Q: What does r²SCAN give for an O atom (bonded to 1 In, 1 Ga and 1 Zn; to 2 In, 1 Ga and 1 Zn without the defect; 2.92 Å from the defect) at an O vacancy (charge +2; the missing O was bonded to 1 In, 1 Ga and 1 Zn; nearest metals Zn at 2.3 Å, Zn at 2.8 Å, Ga at 3.0 Å, Ga at 3.0 Å and In at 3.2 Å) in amorphous InGaZnO4 (cooled at 3 K/ps) (remark: such values missed their lab check; a learned potential made the glass)?
A: The ¹⁷O NMR quadrupolar coupling parameter C_Q is 5.60 MHz and the electric-field-gradient (EFG) asymmetry η is 0.36.